formula; space group; case; method; remark; result
C14 TaCo2; -; (10-10) biaxial strain, ε = +3.6%; PET-OMat-S (machine-learned potential); -; "energy relative to the unstrained cell 37.00 meV/atom; mean in-plane stress, positive in tension 12.24 GPa"
Ag2InSeS2; Cc; (001) biaxial strain, ε = +2%; MACE-MPA-0 (machine-learned potential); -; "energy relative to the unstrained cell 4.174 meV/atom; mean in-plane stress, positive in tension 1.297 GPa"
Sc4In2GaN7; I4mm; +2.4% uniaxial deformation along [001], cell otherwise fixed; PET-OMAD-S (machine-learned potential); -; "energy relative to the unstrained cell 5.660 meV/atom; uniaxial stress, positive in tension 6.307 GPa"
Zr2TiRh3; Immm; +3% axial strain in the [001] direction; PET-OMat-S (machine-learned potential); -; "energy relative to the unstrained cell 6.586 meV/atom; uniaxial stress, positive in tension 4.048 GPa"
oP10-FeB4; -; (001) biaxial strain, ε = -1.5%; PET-OMat-S (machine-learned potential); -; "energy relative to the unstrained cell 6.419 meV/atom; mean in-plane stress, positive in tension -9.967 GPa"
In5AlP4Sb2; Cm; +1% uniaxial strain along [010], other dimensions held; DFT-r2SCAN; -; "energy relative to the unstrained cell 0.901 meV/atom; uniaxial stress, positive in tension 1.065 GPa"
Ta4SnC2As; P-6m2; (0001) biaxial strain, ε = +0.8%; CHGNet 0.3.0 (machine-learned potential); -; "energy relative to the unstrained cell 0.352 meV/atom; mean in-plane stress, positive in tension 0.495 GPa"
C4N5Se3; P-1; (001) biaxial strain, ε = +1%; r²SCAN+rVV10; -; "energy relative to the unstrained cell 0.442 meV/atom; mean in-plane stress, positive in tension 0.473 GPa"
HgZnSSe; R3m; (0001) biaxial strain, ε = +3%; DFT-PBEsol; -; "energy relative to the unstrained cell 11.54 meV/atom; mean in-plane stress, positive in tension 2.606 GPa"
OsO2F4; P61; +1.5% biaxial strain in the (0001) plane; r²SCAN+D3(BJ); -; "energy relative to the unstrained cell 0.621 meV/atom; mean in-plane stress, positive in tension 0.467 GPa"
NpBr3; P63/m; (0001) biaxial strain, ε = +2.4%; CHGNet 0.3.0 (machine-learned potential); doubtful: it relaxed to a cell whose proportions differ from the given one's by over 8%; "energy relative to the unstrained cell 1.259 meV/atom; mean in-plane stress, positive in tension 0.193 GPa"
HfTi2Te6; P-31m; -2.4% biaxial strain in the (0001) plane; rev-vdW-DF2; doubtful; energy relative to the unstrained cell 8.969 meV/atom
BeCd3Te4; I-42m; applied [100]–[001] shear of +3.38%; DFT-r2SCAN; -; "energy relative to the unstrained cell 2.787 meV/atom; shear stress 0.835 GPa"
InAl3Sb3As; P3m1; -1% biaxial strain in the (11-20) plane; DFT-r2SCAN; -; "energy relative to the unstrained cell 2.122 meV/atom; mean in-plane stress, positive in tension -1.161 GPa"
TaMoFe4; P-3m1; +2.4% biaxial strain in the (0001) plane, other dimensions held; EAM (force field); -; "energy relative to the unstrained cell 22.73 meV/atom; mean in-plane stress, positive in tension 11.14 GPa"
Hf3SSe3Te2; Cm; (100) biaxial strain, ε = +1.6%; r²SCAN+D3(BJ); -; "energy relative to the unstrained cell 2.510 meV/atom; mean in-plane stress, positive in tension 0.964 GPa"
L11 PtCu; R-3m; (10-10) biaxial strain, ε = +0.8%; EAM (force field); -; "energy relative to the unstrained cell 1.096 meV/atom; mean in-plane stress, positive in tension 1.709 GPa"
MgZnBiSbN4; Pc; +2% biaxial strain in the (001) plane, other dimensions held; PET-OMat-S (machine-learned potential); -; "energy relative to the unstrained cell 7.050 meV/atom; mean in-plane stress, positive in tension 3.564 GPa"
CuBC4N4; P-43m; +2% biaxial strain in the (110) plane, other dimensions held; PET-OMat-S (machine-learned potential); -; "energy relative to the unstrained cell 5.219 meV/atom; mean in-plane stress, positive in tension 2.543 GPa"
Zr3TiC2Sn2; P3m1; +1.2% axial strain in the [11-20] direction; PET-OMAD-S (machine-learned potential); -; "energy relative to the unstrained cell 1.335 meV/atom; uniaxial stress, positive in tension 2.119 GPa"
Mo2S3; P21/m; (001) biaxial strain, ε = +0.75%; DFT-r2SCAN; -; "energy relative to the unstrained cell 0.926 meV/atom; mean in-plane stress, positive in tension 1.397 GPa"
Ag3Cu3Pt; Cmcm; +1% (100) biaxial strain, out-of-plane dimension fixed; EAM (force field); -; "energy relative to the unstrained cell 1.895 meV/atom; mean in-plane stress, positive in tension 2.093 GPa"
ζ′-Au5Sn; -; (11-20) biaxial strain, ε = -1.5%; DFT-PBEsol; doubtful; energy relative to the unstrained cell 3.144 meV/atom
Cu; Fm-3m; -1.5% uniaxial strain along [001]; GFN1-xTB (tight binding); -; "energy relative to the unstrained cell 0.322 meV/atom; uniaxial stress, positive in tension -0.504 GPa"
Y5NiSe4; I4/m; (001) biaxial strain, ε = +2.4%; MACE-MPA-0 (machine-learned potential); -; "energy relative to the unstrained cell 11.58 meV/atom; mean in-plane stress, positive in tension 2.942 GPa"
CaAuGa6; P4/mmm; +3% (001) biaxial strain, out-of-plane dimension fixed; MACE-MPA-0 (machine-learned potential); -; "energy relative to the unstrained cell 11.53 meV/atom; mean in-plane stress, positive in tension 2.826 GPa"
β-PbO2; P42/mnm; (110) biaxial strain, ε = -0.5%; DFT-PBEsol; -; "energy relative to the unstrained cell 0.861 meV/atom; mean in-plane stress, positive in tension -1.861 GPa"
Ca2Ni6SnC; R-3m; +2.4% (0001) biaxial strain, out-of-plane dimension fixed; DFT-r2SCAN; -; "energy relative to the unstrained cell 12.67 meV/atom; mean in-plane stress, positive in tension 5.277 GPa"
MnP-type WP; Pnma; applied [001]–[100] shear of +5.4%; PET-OMat-S (machine-learned potential); -; "energy relative to the unstrained cell 19.50 meV/atom; shear stress 7.822 GPa"
Tl3AsS3; R3m; (0001) biaxial strain, ε = -0.8%; vdW-DF-cx; -; "energy relative to the unstrained cell 0.447 meV/atom; mean in-plane stress, positive in tension -0.357 GPa"
karelianite (V2O3); -; applied [0001]–[11-20] shear of +2.25%; DFT-PBEsol; doubtful; "energy relative to the unstrained cell 2.460 meV/atom; shear stress 3.717 GPa"
Sr3N2; C2/m; -1.5% uniaxial strain along [100]; PET-OMat-S (machine-learned potential); -; "energy relative to the unstrained cell 0.716 meV/atom; uniaxial stress, positive in tension -0.690 GPa"